Task: estimate the optB88-vdW//r2SCAN+rVV10 result for the reaction O-H* + Ru(acac)2(CO)2 → O-Ru(acac)(CO)2* + Hacac (Ru(acac)2(CO)2 = bis(acetylacetonato)dicarbonylruthenium) at a full inhibitor layer of (dimethylamino)trimethylsilane (bound by SiMe3(NMe2) + H* → SiC3H9* + C2H7N; 0.7 per nm²) on methylated amorphous SiO2 with 2.8 × 10¹⁴ Si-CH3/cm² and 1.4 × 10¹⁴ OH/cm² (SiOCH model) (1.45 nm² periodic slab model) (remark: not checked against measurements; from a constrained structure, not a true saddle; one patch of a glass that a learned potential made; the slab may have a lower form; the top may be a constrained point on the way into the layer).
Answer: ΔE‡ relative to the separated reactants 0.40 eV and shift of the transition-state energy by the inhibitor, inhibited less uninhibited surface, each at its best site 0.43 eV

Q: What does optB88-vdW//r2SCAN+rVV10 give for the reaction HfCl4 → HfCl3* + Cl* at a full inhibitor layer of butanethiol (bound by BuSH → C4H9S* + ½ H2; 6.1 per nm²) on W(110) (clean surface) (1.48 nm² periodic slab model) (remark: not checked against measurements; the top may be a constrained point on the way into the layer)?
A: The ΔE‡ relative to the separated reactants is 3.61 eV and the shift of the transition-state energy by the inhibitor, inhibited less uninhibited surface, each at its best site is 6.05 eV.

Task: estimate the optB88-vdW//r2SCAN+rVV10 result for the reaction Ru(tmm)(CO)3 → Ru(tmm)(CO)2* + CO* (Ru(tmm)(CO)3 = tricarbonyl(trimethylenemethane)ruthenium) at a full inhibitor layer of 1,3-dimethylimidazol-2-ylidene (bound by IMe → C5H7N2* + ½ H2; 3.4 per nm²) on clean TiN(100) (1.78 nm² periodic slab model) (remark: not checked against measurements; an unconfirmed saddle; its electronic state is in doubt).
Answer: ΔE‡ relative to the separated reactants 0.26 eV, energy barrier with respect to the adsorbed state 1.13 eV and shift of the transition-state energy by the inhibitor, inhibited less uninhibited surface, each at its best site 0.83 eV

Q: What does rev-vdW-DF2//r2SCAN+rVV10 give for the reaction HfCl4 → HfCl3* + Cl* at a full inhibitor layer of butanoic acid (bound by nPrCOOH + OH* → C4H7O2* + H2O; 5.0 per nm²) on amorphous HfO2 with 6.7 OH per nm² (1.19 nm² cell) (remark: not checked against measurements; one patch of a glass that a learned potential made; the inhibitors move aside, over an unknown barrier; the top may be a constrained point on the way into the layer; the top of the way in, as none of the reaction's own was located)?
A: The ΔE‡ relative to the separated reactants is 1.20 eV and the shift of the transition-state energy by the inhibitor, inhibited less uninhibited surface, each at its best site is 2.96 eV.